We ran PBEsol on MnFe3Pt4Ni8 (Pmm2) and found that its lattice constant a is 3.635 Å, its lattice constant b is 3.640 Å and its lattice constant c is 14.53 Å.
We ran r²SCAN on boron-site carbon (CB) in BCo₃FeY (P6/mmm) (1 in 6) and found that its lattice constant a is 5.041 Å, its lattice constant c is 6.736 Å, its mean distance from the doped site to its 6 nearest neighbours is 1.991 Å and its change in volume per atom is -0.492 %.
We ran r²SCAN on ruthenium-site cobalt (CoRu) in Al₄Ni₃Ru (Cmmm) (1 in 4) and found that its lattice constant a is 5.670 Å, its lattice constant b is 8.260 Å, its lattice constant c is 4.114 Å, its mean distance from the doped site to its 14 nearest neighbours is 2.638 Å and its change in volume per atom is -1.107 %.
When Cd substituting for Tl in Tl2Pt2O7 (Fd-3m) (1 in 8) is calculated with r²SCAN, the lattice constant a is 10.18 Å, the mean distance from the doped site to its 8 nearest neighbours is 2.412 Å and the change in volume per atom is -0.288 %.
When tantalum-site zirconium (ZrTa) (site 2 of 2) in triclinic bismuth tantalate (1 in 4) is calculated with HSE06, the lattice constant a is 5.519 Å, the lattice constant b is 7.735 Å, the lattice constant c is 7.768 Å, the mean distance from the doped site to its 6 nearest neighbours is 2.101 Å and the change in volume per atom is -0.815 %.
We ran PBEsol on calcium-site strontium (SrCa) (site 1 of 2) in B₃Ca₄O₁₀Sm (Cm) (1 in 8) and found that its lattice constant a is 8.104 Å, its lattice constant b is 16.04 Å, its lattice constant c is 3.560 Å, its mean distance from the doped site to its 6 nearest neighbours is 2.472 Å and its change in volume per atom is 1.691 %.
We ran r²SCAN on Co substituting for Ru in Ru2NiB2 (P4/mbm) (1 in 16) and found that its lattice constant a is 5.354 Å, its lattice constant c is 3.333 Å, its mean distance from the doped site to its 15 nearest neighbours is 2.503 Å and its change in volume per atom is -0.782 %.
When oxygen-site phosphorus (PO) in ClNa₃O₄W (P4/nmm) (1 in 16) is calculated with HSE06, the lattice constant a is 7.651 Å, the lattice constant c is 5.424 Å, the mean distance from the doped site to its nearest neighbour is 2.279 Å and the change in volume per atom is 4.614 %.
We ran PBEsol on LiNbO3-type zinc metatitanate (R3c) and found that its lattice constant a is 5.076 Å, its lattice constant c is 13.73 Å, its density is 5.244 g/cm³, its mean distance to the nearest neighbour is 1.894 Å and its mean distance from Ti to its 3 nearest neighbours is 1.865 Å. In experiments on it, a = 5.095, c = 13.718 Å (LiNbO3 type). In experiments on ZnTiO3 (R-3), the density is 5.16 g/cm³.
We ran r²SCAN on Al substituting for Mg in MgZr4Cu (P4/mmm) (1 in 4) and found that its lattice constant a is 3.190 Å, its lattice constant c is 12.31 Å, its mean distance from the doped site to its 12 nearest neighbours is 3.157 Å and its change in volume per atom is -2.015 %.
We ran PBEsol on potassium-site cesium (CsK) in Cl₄F₂K₂Ru (C2/m) (1 in 8) and found that its lattice constant a is 11.22 Å, its lattice constant b is 6.975 Å, its lattice constant c is 6.920 Å, its mean distance from the doped site to its nearest neighbour is 2.949 Å and its change in volume per atom is 3.214 %.
We ran r²SCAN on Ca₃LaTe₈Y₃ (R3̄m) and found that its lattice constant a is 8.823 Å and its lattice constant c is 21.92 Å.
When Sb2S3 (P-1) is calculated with r2SCAN+D3(BJ), the lattice constant a is 6.210 Å, the lattice constant b is 8.821 Å and the lattice constant c is 10.71 Å.
We ran HSE06 on silicon-site molybdenum (MoSi) in thortveitite-type yttrium disilicate (1 in 6) and found that its lattice constant a is 6.826 Å, its lattice constant b is 9.075 Å, its lattice constant c is 4.854 Å, its mean distance from the doped site to its 4 nearest neighbours is 1.896 Å and its change in volume per atom is 2.875 %.
When vanadium-site titanium (Ti_V) (4-fold site) in C₂V₃ (Cmcm) (1 in 18) is calculated with r²SCAN, the lattice constant a is 2.922 Å, the lattice constant b is 9.384 Å, the lattice constant c is 7.138 Å, the mean distance from the doped site to its 4 nearest neighbours is 2.049 Å and the change in volume per atom is 0.912 %.
We ran r²SCAN on arsenic-site selenium (SeAs) in silver arsenate (P4̄3n) (1 in 4) and found that its lattice constant a is 6.174 Å, its mean distance from the doped site to its 4 nearest neighbours is 1.673 Å and its change in volume per atom is 1.682 %.
When AlPd₄Pt₂₇ (Pm3̄m) is calculated with r²SCAN, the lattice constant a is 7.856 Å.
We ran r²SCAN on Pb substituting for Na (site 2 of 2) in Na2BiInSe4 (P2/m) (12.5% Pb) and found that its lattice constant a is 7.189 Å, its lattice constant b is 4.110 Å, its lattice constant c is 7.422 Å, its mean distance from the doped site to its 6 nearest neighbours is 3.011 Å and its change in volume per atom is 1.570 %.
When Sb substituting for S in AgCuCdSiS4 (I-4) (1 in 16) is calculated with r²SCAN, the lattice constant a is 5.589 Å, the lattice constant c is 10.77 Å, the mean distance from the doped site to its 4 nearest neighbours is 2.623 Å and the change in volume per atom is 2.252 %.
We ran r²SCAN on S substituting for N (site 3 of 7) in V2W6CN7 (P3m1) (14.3% S) and found that its lattice constant a is 2.863 Å, its lattice constant c is 23.25 Å, its mean distance from the doped site to its 6 nearest neighbours is 2.525 Å and its change in volume per atom is 4.971 %.
We ran r²SCAN on magnesium-site lithium (LiMg) in Hf₂In₃Mg (Cmmm) (1 in 6) and found that its lattice constant a is 4.180 Å, its lattice constant b is 13.66 Å, its lattice constant c is 4.458 Å, its mean distance from the doped site to its 12 nearest neighbours is 3.085 Å and its change in volume per atom is -0.461 %.
When ordered AlAs₀.₆₂₅Sb₀.₃₇₅ (P1) is calculated with r²SCAN, the lattice constant a is 4.149 Å, the lattice constant b is 9.264 Å and the lattice constant c is 10.98 Å.
We ran r2SCAN+D3(BJ) on hafnium-site indium (InHf) in HfS₇Sn₃Te (P3m1) (1 in 4) and found that its lattice constant a is 3.703 Å, its lattice constant c is 23.98 Å, its mean distance from the doped site to its 6 nearest neighbours is 2.622 Å and its change in volume per atom is -0.924 %.
We ran r2SCAN+D3(BJ) on selenium-site iodine (ISe) in S₅SeZr₃ (P1) (1 in 4) and found that its lattice constant a is 3.691 Å, its lattice constant b is 6.009 Å, its lattice constant c is 9.754 Å, its mean distance from the doped site to its 3 nearest neighbours is 2.990 Å and its change in volume per atom is 1.423 %.
When gallium-site silicon (SiGa) (site 1 of 2) in FeGa₂MnRu₄ (P4/mmm) (1 in 8) is calculated with r²SCAN, the lattice constant a is 4.203 Å, the lattice constant c is 5.946 Å, the mean distance from the doped site to its 8 nearest neighbours is 2.517 Å and the change in volume per atom is -0.494 %.
We ran r²SCAN on Pt2AuZn (P4/mmm) and found that its lattice constant a is 2.849 Å, its lattice constant c is 7.519 Å, its density is 17.75 g/cm³, its mean distance to the nearest neighbour is 2.687 Å and its mean distance from Pt to its 13 nearest neighbours is 2.835 Å.
When nitrogen-site carbon (CN) (next to 3 Sc and 3 Zr) in N₈Sc₃Zr₅ (R3̄m) (1 in 16) is calculated with r²SCAN, the lattice constant a is 6.448 Å, the lattice constant c is 15.82 Å, the mean distance from the doped site to its 6 nearest neighbours is 2.276 Å and the change in volume per atom is 0.609 %.
When CMo₂N₃Nb₂ (P3m1) is calculated with r²SCAN, the lattice constant a is 2.922 Å and the lattice constant c is 11.50 Å.
When HfInMg₂ (P4/mmm) is calculated with r²SCAN, the lattice constant a is 4.326 Å and the lattice constant c is 4.492 Å.
When Ge substituting for N (site 4 of 6) in SrMoN3 (P1) (1 in 18) is calculated with r²SCAN, the lattice constant a is 3.666 Å, the lattice constant b is 6.440 Å, the lattice constant c is 6.858 Å, the mean distance from the doped site to its nearest neighbour is 2.303 Å and the change in volume per atom is 4.796 %.
We ran r2SCAN+rVV10 on sulfur-site nitrogen (NS) (site 6 of 7) in S₇SeTa₃W (Cm) (1 in 21) and found that its lattice constant a is 5.713 Å, its lattice constant b is 3.291 Å, its lattice constant c is 24.85 Å, its mean distance from the doped site to its 3 nearest neighbours is 2.024 Å and its change in volume per atom is -0.237 %.
We ran r²SCAN on Cu substituting for Ir (site 2 of 4) in monoclinic BaIrO3 (C2/m) (1 in 6) and found that its lattice constant a is 10.00 Å, its lattice constant b is 5.746 Å, its lattice constant c is 15.09 Å, its mean distance from the doped site to its 6 nearest neighbours is 2.067 Å and its change in volume per atom is -1.016 %.